threefold-coordinated oxygen vacancy adjacent to Ti and Sc in HfO$_{2}$ at Δμ(O) = −1 eV was studied in VASP (PBEsol, Makov-Payne), where its first-electron trap depth equals 1.17 eV, its optical depth of the first trapped electron equals 2.08 eV, its effective correlation energy U equals 0.460 eV and its binding energy (BE) equals 1.42 eV. Within VASP (PBEsol, Makov-Payne), threefold-coordinated F adjacent to Ge and La in ZrO$_{2}$ at Δμ(O) = −3.7 eV is found to have a first-electron trap depth of 0.606 eV, an optical depth of the first trapped electron of 2.03 eV and a binding energy (BE) of 0.845 eV.